{"formula": "individual cobalt atom adsorbed on Cu(111) with 1/4 ML of cobalt embedded in the first atomic layer", "xc": "transition-state theory on PBEsol", "remark": "not checked against measurements; the added element's arrangement is assumed", "site-to-site jump frequency per path along the easiest direction at 25 °C [s⁻¹]": 0.043, "site-to-site jump frequency per path along the easiest direction at 100 °C [s⁻¹]": 24, "site-to-site jump frequency per path along the easiest direction at 250 °C [s⁻¹]": 33000, "site-to-site jump frequency per path along the easiest direction at 400 °C [s⁻¹]": 1.8e+06}
{"formula": "a single Al adatom on Au(111) under 3% of biaxial tension", "xc": "transition-state theory on r2SCAN+rVV10", "remark": "not checked against measurements; the adatom is metastable, as it's lower once it enters or rearranges the surface; only a scale, as the barrier is under 3 kT", "site-to-site jump frequency per path along the easiest direction at 400 °C [s⁻¹]": 5.2e+11}
{"formula": "Ti monomer on Nb(110)", "xc": "transition-state theory on r2SCAN+rVV10", "remark": "this method missed its lab check on barriers; functionals disagree on its spin", "site-to-site jump frequency per path along the easiest direction at 25 °C [s⁻¹]": 1.5e+10, "site-to-site jump frequency per path along the easiest direction at 100 °C [s⁻¹]": 3.9e+10}
{"formula": "Sb monomer on Zr(0001)", "xc": "transition-state theory on PBEsol", "remark": "the same calculation in r2SCAN+rVV10 missed its lab check on barriers; only a scale, as the barrier is under 3 kT", "site-to-site jump frequency per path along the easiest direction at 400 °C [s⁻¹]": 1.9e+11}
{"formula": "isolated Ta_ad on Rh(111) (biaxial tension, ε = 1.5%)", "xc": "transition-state theory on PBEsol", "remark": "not checked against measurements", "site-to-site jump frequency per path along the easiest direction at 25 °C [s⁻¹]": 210000, "site-to-site jump frequency per path along the easiest direction at 100 °C [s⁻¹]": 5.4e+06, "site-to-site jump frequency per path along the easiest direction at 250 °C [s⁻¹]": 2.2e+08, "site-to-site jump frequency per path along the easiest direction at 400 °C [s⁻¹]": 1.7e+09}
{"formula": "a single P adatom on monolayer 1T-ZrS2", "xc": "transition-state theory on PBEsol with r2SCAN+rVV10's prefactor", "remark": "the same calculation in r2SCAN+rVV10 missed its lab check on barriers", "site-to-site jump frequency per path along the easiest direction at 25 °C [s⁻¹]": 340000, "site-to-site jump frequency per path along the easiest direction at 100 °C [s⁻¹]": 7.8e+06, "site-to-site jump frequency per path along the easiest direction at 250 °C [s⁻¹]": 2.7e+08, "site-to-site jump frequency per path along the easiest direction at 400 °C [s⁻¹]": 2e+09}
{"formula": "a single Co adatom on two layers of pseudomorphic Ag on Mo(110)", "xc": "transition-state theory on PBEsol with r2SCAN+rVV10's prefactor", "remark": "not checked against measurements; probably depends on the cell's size; the added element's arrangement is assumed", "site-to-site jump frequency per path along the easiest direction at 25 °C [s⁻¹]": 1.6e+06, "site-to-site jump frequency per path along the easiest direction at 100 °C [s⁻¹]": 3e+07, "site-to-site jump frequency per path along the easiest direction at 250 °C [s⁻¹]": 8.4e+08, "site-to-site jump frequency per path along the easiest direction at 400 °C [s⁻¹]": 5.3e+09}
{"formula": "single Co adatom on Ta(110) with Sb in a quarter of its top layer", "xc": "transition-state theory on RPBE with r2SCAN+rVV10's prefactor", "remark": "not checked against measurements; the adatom is metastable, as it's lower once it enters or rearranges the surface; the adatom is partly embedded, or the surface buckles under it; functionals disagree on its spin; the added element's arrangement is assumed", "site-to-site jump frequency per path along the easiest direction at 25 °C [s⁻¹]": 0.075, "site-to-site jump frequency per path along the easiest direction at 100 °C [s⁻¹]": 45, "site-to-site jump frequency per path along the easiest direction at 250 °C [s⁻¹]": 64000, "site-to-site jump frequency per path along the easiest direction at 400 °C [s⁻¹]": 3.6e+06}
{"formula": "Nb monomer on Ru(10-10)", "xc": "transition-state theory on PBEsol", "remark": "the same calculation in r2SCAN+rVV10 missed its lab check on barriers; the search for paths was incomplete", "site-to-site jump frequency per path along the easiest direction at 25 °C [s⁻¹]": 3.4e+08, "site-to-site jump frequency per path along the easiest direction at 100 °C [s⁻¹]": 2.3e+09, "site-to-site jump frequency per path along the easiest direction at 250 °C [s⁻¹]": 2.1e+10, "site-to-site jump frequency per path along the easiest direction at 400 °C [s⁻¹]": 7.1e+10}
{"formula": "a single Al adatom on monolayer WSe2", "xc": "transition-state theory on r2SCAN+rVV10", "remark": "this method missed its lab check on barriers; the program warned about an electronic state; only a scale, as the barrier is under 3 kT", "site-to-site jump frequency per path along the easiest direction at 400 °C [s⁻¹]": 2.1e+11}
{"formula": "single Mn adatom on diamond(111):H with every top C atom bearing one H", "xc": "transition-state theory on rev-vdW-DF2", "remark": "the same calculation in r2SCAN+rVV10 missed its lab check on barriers; the prefactor is assumed, and may be tenfold off; only a scale, as the barrier is under 3 kT", "site-to-site jump frequency per path along the easiest direction at 25 °C [s⁻¹]": 6.2e+12, "site-to-site jump frequency per path along the easiest direction at 100 °C [s⁻¹]": 7.8e+12, "site-to-site jump frequency per path along the easiest direction at 250 °C [s⁻¹]": 1.1e+13, "site-to-site jump frequency per path along the easiest direction at 400 °C [s⁻¹]": 1.4e+13}
{"formula": "a single W adatom on Pt(111) under 3% of biaxial tension", "xc": "transition-state theory on PBEsol", "remark": "not checked against measurements; the adatom is metastable, as it's lower once it enters or rearranges the surface", "site-to-site jump frequency per path along the easiest direction at 25 °C [s⁻¹]": 100, "site-to-site jump frequency per path along the easiest direction at 100 °C [s⁻¹]": 14000, "site-to-site jump frequency per path along the easiest direction at 250 °C [s⁻¹]": 3.7e+06, "site-to-site jump frequency per path along the easiest direction at 400 °C [s⁻¹]": 8.3e+07}